First-principles data

| Crystal | Space group | Method | Result | measured |
|---|---|---|---|---|
| SrGa2IBr5 | P212121, no. 19 | r2SCAN+rVV10 | theoretical density 4.28 g/cm3; signed distance to the hull of all other phases (positive above) 2 meV/atom; cohesive energy 3.19 eV/atom | - |
| BaCaRh2H6 | P4mm, no. 99 | DFT-r2SCAN | theoretical density 5.86 g/cm3; signed distance to the hull of all other phases (positive above) 22 meV/atom; cohesive energy 3.50 eV/atom; density of states at the Fermi level 0.14 per eV per atom | - |
| Cs2GeO3 | Cmce | r2SCAN+rVV10 | theoretical density 5.08 g/cm3; signed distance to the hull of all other phases (positive above) 10 meV/atom; cohesive energy 4.30 eV/atom | - |
| PbB2O3F2 | P3 | DFT-r2SCAN | theoretical density 6.09 g/cm3; cohesive energy 5.73 eV/atom | - |
| NiTe | F-43m, no. 216 | r2SCAN+rVV10 | theoretical density 6.89 g/cm3; signed distance to the hull of all other phases (positive above) 159 meV/atom; cohesive energy 3.76 eV/atom; density of states at the Fermi level 0.88 per eV per atom | NiTe (NiAs type, P63/mmc): density = 8.37 g/cm³ (X-ray density, X-ray powder diffraction); NiTe (P63/mmc): cohesive energy = 660 kJ/mol (heats of formation) |
| Li2CoO3 | C2/c | r2SCAN+U | theoretical density 4.20 g/cm3; signed distance to the hull of all other phases (positive above) -9 meV/atom | - |
| SrPd5 | P6/mmm, no. 191 | DFT-r2SCAN | theoretical density 9.19 g/cm3; density of states at the Fermi level 0.86 per eV per atom | density = 9.266 g/cm³ (Cu5Ca type) |
| TiOsS | F-43m | DFT-PBEsol | theoretical density 9.53 g/cm3; density of states at the Fermi level 0.10 per eV per atom | - |
| KYSb4O12 | P-31m, no. 162 | DFT-r2SCAN | theoretical density 5.14 g/cm3; signed distance to the hull of all other phases (positive above) -18 meV/atom; cohesive energy 4.71 eV/atom | - |
| LiRh | P-6m2, no. 187 | DFT-r2SCAN | theoretical density 6.95 g/cm3; cohesive energy 3.68 eV/atom; density of states at the Fermi level 0.54 per eV per atom | - |
| MoGeSi | P4/nmm, no. 129 | DFT-r2SCAN | theoretical density 7.63 g/cm3; signed distance to the hull of all other phases (positive above) 45 meV/atom; density of states at the Fermi level 0.08 per eV per atom | - |
| alpha-LaB3O6 | - | DFT-r2SCAN | theoretical density 4.20 g/cm3; signed distance to the hull of all other phases (positive above) 6 meV/atom; cohesive energy 6.93 eV/atom | density = 4.219 g/cm³ (single crystal, calculated from X-ray cell) |